DFT results

rhombohedral CoMoSi₄ (No. 166), at p = 1.5 GPa / r2SCAN meta-GGA / cell parameter a: 3.616 Å / lattice constant c: 22.19 Å / density: 5.299 g/cc / mean nearest-neighbour distance: 2.297 Å
Cd2STe (P3m1) / DFT (PBEsol) / cell parameter a: 4.346 Å / lattice constant c: 7.142 Å / density: 5.465 g/cc / mean nearest-neighbour distance: 2.596 Å / shortest Te–X distance (X in the first shell): 2.754 Å / distance from Te to its farthest first-shell neighbor: 2.813 Å
tetragonal BGaP₂ (No. 115), in the unit cell of InBP₂ / DFT (PBE) / Voigt–Reuss–Hill shear modulus: 65.17 GPa / Young's modulus (Voigt–Reuss–Hill average): 142.9 GPa / elastic stiffness constant C11: 160.6 GPa / elastic stiffness constant C12: 4.60 GPa / elastic stiffness constant C13: 11.88 GPa
tetragonal C₂InScZn (No. 115) / PET-OMAD-S (machine-learned potential) / elastic stiffness constant C44: 25.06 GPa / polycrystalline Poisson's ratio ν (Hill average): 0.286
tetragonal GaInN₄Sc₂ (No. 111), in the unit cell of InGaAl₂N₄ / SevenNet-l3i5+D3(BJ) (machine-learned potential) / Voigt–Reuss–Hill shear modulus: 27.69 GPa / Young's modulus (Voigt–Reuss–Hill average): 80.26 GPa / elastic stiffness constant C11: 280.2 GPa / elastic stiffness constant C12: 267.8 GPa / elastic stiffness constant C13: 249.5 GPa / elastic stiffness constant C33: 282.6 GPa
trigonal SSe₇SnW₃ (No. 156), (0001) plane strained biaxially by -2.4% / DFT-LDA / DOS within ~0.4 eV of E_F: 0.241 states/eV per atom
monoclinic H₃ILi₄O₃ (No. 11) / DFT (PBE) / Voigt–Reuss–Hill shear modulus: 8.39 GPa / Young's modulus (Voigt–Reuss–Hill average): 21.90 GPa / polycrystalline Poisson's ratio ν (Hill average): 0.305 / longitudinal wave velocity of the polycrystalline aggregate: 3.639 km s⁻¹ / isotropic aggregate V_S: 1.929 km s⁻¹
monoclinic PdPtTe₄ (No. 12), (001) plane strained biaxially by +1.6% / DFT (PBEsol) / volume: 24.4 Å3/atom
ε-LiO₅V₂ / LAK / largest on-site spin moment: 0.581 Bohr magnetons
tetragonal HfN₂OTi₂ (No. 107), (001) plane strained biaxially by -4.5% / DFT (PBEsol) / calculated band gap: 0.00 eV
In6PAs2Sb3 (P3m1) / DFT (PBEsol) (remark: without LO-TO splitting) / highest optical phonon frequency at Γ: 296 cm-1
HfTiN2 (C2), +2.4% biaxial strain in the (001) plane / DFT (PBEsol) / calculated band gap: 0.00 eV
orthorhombic CrF₄Mg (No. 65) / MACE-MPA-0 (machine-learned potential) / volume: 12.6 Å3/atom
orthorhombic O₅Ta₂ (No. 65), (100) plane strained biaxially by -1% / DFT (PBEsol) / distance from Ta to its farthest first-shell neighbor: 2.178 Å / out-of-plane strain ε_⊥ for the (100) orientation: 0.696 %
trigonal N₃Nb₂Zr (No. 164), at p = 8 GPa / PET-MAD-S 1.6 (machine-learned potential) / volume: 10.9 Å3/atom
MgCd4ZnS6 (P3m1) / PET-MAD-S 1.6 (machine-learned potential) / B_0: 61 GPa
Cs2LiInCl6 (R-3m), +1.6% biaxial strain in the (0001) plane, other dimensions held / DFT (PBEsol) / m_h* (harmonic average over directions): 1.689 mₑ / E(ε) − E(0): 1.561 meV per atom / average in-plane normal stress (+ tensile, − compressive): 0.655 GPa
O₂Ti-II (No. 60), uniaxial [010] strain of -3%, laterally clamped / HSE06 hybrid DFT / calculated direct band gap: 4.196 eV; vs measured: unstrained O2Ti (anatase, I41/amd): smallest direct gap 3.5 eV
trigonal NiPtRu₂ (No. 156), (0001) plane strained biaxially by -1.5% / SCAN / Fermi-surface average of v_F: 3.483 10⁵ m/s / E(ε) − E(0): 10.48 meV per atom / average in-plane normal stress (+ tensile, − compressive): -8.912 GPa
trigonal S₂SeTeZn₄ (No. 156), ordered, space group P3m1, 10% unlike pairs / DFT (PBEsol) (remark: doubtful: it includes the strain energy of another functional's geometry) / configurational energy relative to the ordered P3m1 structure containing 20% unlike pairs: 0.248 meV per atom
trigonal Cd₂SeTe (No. 156) / GW (G0W0 from PBE) / calculated band gap: 0.73 eV
tetragonal BaHf₂O₆Sr (No. 123), +2% [001] uniaxial strain / GLLB-SC / conduction-band effective mass: 0.57 mₑ
S₂W, two-dimensional (2D) nanosheet, biaxial in-plane strain ε = +3% / DFT (PBEsol) / CBM depth below vacuum: 4.30 eV
rhombohedral AgHO₆V₂ (No. 146) / B3LYP / calculated direct band gap: 2.445 eV